First-principles data

r2SCAN+rVV10 shifted to the HSE06 gap predicts that orthorhombic K3Sn5Cl3F10 [Cmcm, orthorhombic] has a refractive index na at 589 nm of 1.92, an index of refraction along b at a wavelength of 589 nm of 1.81 and a nc(589 nm) of 1.98. r2SCAN+U shifted to the HSE06 gap predicts that monoclinic CrTiF5 [C2/m, monoclinic] has a principal refractive index at 589 nm (axis nearly normal to the ab plane) of 1.50, a principal refractive index at 589 nm (7° from a) of 1.57 and an index of refraction along b at a wavelength of 589 nm of 1.59. r2SCAN shifted to the HSE06 gap predicts that triclinic KAgHF6 [P1, triclinic] has a n (λ = 589 nm, E at 44° to c) of 1.76, a principal refractive index at 589 nm (46° from a) of 1.81 and a n (λ = 589 nm, E at 48° to c) of 1.89. r2SCAN+rVV10 shifted to the HSE06 gap predicts that monoclinic K2PmHoTe4 [P2/m, monoclinic] has a refractive index at 589 nm normal to the ab plane of 2.61, a refractive index na at 589 nm of 2.95 and an index of refraction along b at a wavelength of 589 nm of 2.95. r2SCAN+U shifted to the HSE06 gap predicts that trigonal FrGdMo2O8 [P-3m1, trigonal] has an ordinary refractive index at 589 nm of 1.79 and a nc(589 nm) of 1.82. r2SCAN+rVV10 shifted to the HSE06 gap predicts that monoclinic C12H11N5O2S [Pc, monoclinic] has a n (λ = 589 nm, E at 15° to c) of 1.95, an index of refraction along b at a wavelength of 589 nm of 1.96 and a principal refractive index at 589 nm (30° from a) of 2.31. r2SCAN+U shifted to the HSE06 gap predicts that rhombohedral ZnNi4O8 [R-3m, rhombohedral] has an ordinary refractive index at 589 nm of 3.08 and a nc(589 nm) of 2.58. r2SCAN+rVV10 shifted to the HSE06 gap gives monoclinic NaTl5Br6 [C2/m, monoclinic] an index of refraction along b at a wavelength of 589 nm of 2.25, a principal refractive index at 589 nm (axis nearly normal to the ab plane) of 2.25 and a principal refractive index at 589 nm (6° from a) of 2.27. r2SCAN+U shifted to the HSE06 gap predicts that monoclinic Zn3Ni4Sb2O12 [C2/c, monoclinic] has a n (λ = 589 nm, E at 32° to c) of 2.01, an index of refraction along b at a wavelength of 589 nm of 2.03 and a principal refractive index at 589 nm (50° from a) of 2.05. r2SCAN+U shifted to the HSE06 gap gives AgFeV2O7 [P-1] a n (λ = 589 nm, E at 7° to c) of 2.26, a principal refractive index at 589 nm (6° from a) of 2.36 and a refractive index n along b* at 589 nm of 2.46. r2SCAN+rVV10 shifted to the HSE06 gap predicts that tetragonal Cs2SrYbSb2 [P-4m2, tetragonal] has an ordinary refractive index at 589 nm of 2.58 and a nc(589 nm) of 2.59. r2SCAN+rVV10 shifted to the HSE06 gap gives triclinic Tl2ZnSnCl6 [P1, triclinic] a n (λ = 589 nm, E at 23° to c) of 2.03, a principal refractive index at 589 nm (20° from a) of 2.11 and a n (λ = 589 nm, E at 60° to b) of 2.12. r2SCAN+rVV10 shifted to the HSE06 gap predicts that tetragonal RbLiSe [P4/nmm, tetragonal] has an ordinary refractive index at 589 nm of 2.07 and a nc(589 nm) of 2.08. r2SCAN+rVV10 shifted to the HSE06 gap gives orthorhombic ThPoS [Pnma, orthorhombic] a refractive index na at 589 nm of 4.12, an index of refraction along b at a wavelength of 589 nm of 4.30 and a nc(589 nm) of 4.17. In the lab, Si (Fd-3m) shows a refractive index of 3.42 (mid-infrared) and a refractive index of 3.45 (infrared). r2SCAN shifted to the HSE06 gap predicts that hexagonal diamond Si has an ordinary refractive index at 589 nm of 3.72 and a nc(589 nm) of 3.92. r2SCAN+rVV10 shifted to the HSE06 gap gives monoclinic Rb3ScCr2Se6 [C2/m, monoclinic] a refractive index at 589 nm normal to the ab plane of 2.69, an index of refraction along b at a wavelength of 589 nm of 3.30 and a refractive index na at 589 nm of 3.32.